Simulation summary

1. Lu<sub>2</sub>ZnSe<sub>4</sub> [#227]: HSE06 with spin-orbit coupling HSE06 direct–fundamental gap difference including SOC 0.00 eV, HSE06 band gap reduction due to spin-orbit coupling 0.17 eV
2. Li<sub>2</sub>CuTaSe<sub>4</sub> [#111]: HSE06 with spin-orbit coupling HSE06 direct–fundamental gap difference including SOC 0.33 eV, HSE06 band gap reduction due to spin-orbit coupling 0.02 eV
3. alpha-NaSbS<sub>2</sub>: HSE06 with spin-orbit coupling HSE06 direct–fundamental gap difference including SOC 0.00 eV, HSE06 band gap reduction due to spin-orbit coupling 0.03 eV
4. cubic PbHfO3 [Pm-3m]: HSE06 with spin-orbit coupling HSE06 direct–fundamental gap difference including SOC 0.00 eV, HSE06 band gap reduction due to spin-orbit coupling 0.38 eV